[rVV10] trigonal Sc₂CF₂ [P3̄m1, No. 164]: formation energy = -2.57 eV per atom
[LDA] trigonal W₃VS₄Te₄ [P3m1, No. 156]: spin polarisation of the electronic states near the Fermi level = -11.47 %, maximum local spin moment = 0.619 Bohr magnetons
[PBEsol] IrO2 [P42/mnm], Ti substituting for Ir, 1 in 8: density of electronic states g(E) within roughly 0.4 eV on either side of the Fermi level = 0.420 states/eV per atom
[r2SCAN] monoclinic Y₂Al₃Si₂ [C2/m, No. 12]: formation energy = -0.59 eV per atom
[r2SCAN] Ta5Pt [Cmmm], (010) surface, 6.7 Å film: γ_surf = 3.11 J m⁻²
[r2SCAN] MnAgZn [P4/nmm], neutral Zn vacancy, 24-atom cell, from the pure elements (remark: doubtful: the cells may be in different spin or electronic states, so their differences needn't come from the stated change): ΔEf = -2.45 eV
[HSE06] orthorhombic ZnCrAlS₄ [Imma, No. 74], neutral S monovacancy (next to 1 Al, 2 Cr and 1 Zn), 28-atom cell: computed largest Eg near the Fermi energy = 1.276 eV, computed occupied-unoccupied gap = 1.276 eV, total spin moment ms of the cell = 12 Bohr magnetons, maximum local spin moment = 3.042 Bohr magnetons
[HSE06] (112̄0)-oriented hexagonal Ba₂AgAuAs₂ surface [P6̄m2, No. 187], 9.1 Å film: ionisation energy = 3.62 eV
[r2SCAN] (110)-oriented tetragonal Sc₃Zr surface [P4/mmm, No. 123], 11.3 Å film: average nearest-neighbour interatomic distance = 3.091 Å, geometric slab thickness excluding atomic radii = 8.990 Å, shortest interatomic distance = 2.992 Å
[revTPSS] MoPd8 [I4/mmm]: density of electronic states g(E) within roughly 0.4 eV on either side of the Fermi level = 0.959 states/eV per atom
[LDA] orthorhombic Fe₃Ga₂Ge₄ [Cmcm, No. 63] (remark: doubtful: the result may owe much to the strain of another method's geometry): net magnetic moment μ = 0.12 μ_B/atom
[PBEsol] (100)-oriented tetragonal Au₂CuIn surface [I4/mmm, No. 139], 6.3 Å film: computed Eg = 0.00 eV